Within r2SCAN+rVV10, perovskite CaTiO3 with 2 Sr for Ca and 2 Zr for Ti in 8 formula units (one quasi-random cell, stress-free, space group Cc) (remark: not checked against measurements) is found to have an average length of the bonds to zirconium of 2.069 Å, a shortest Zr–ligand distance of 2.018 Å, an effective coordination number of Zr of 6, a maximum atomic displacement of Zr relative to its ideal position of 0.08 Å and a maximum atomic displacement of O relative to its ideal position of 0.58 Å.
Within r2SCAN+rVV10, the 180° domain wall on (010) in polar orthorhombic (Pca21) Zr0.875Ti0.125O2 (with the tetragonal pattern reversed and the polar layers in register, which is locally Pbca, one random arrangement of 168 sites) is found to have a Zr mean bond length (domain interior) of 2.158 Å, a Ti mean bond length (domain interior) of 2.071 Å and a mean bond length of Zr at the wall of 2.158 Å.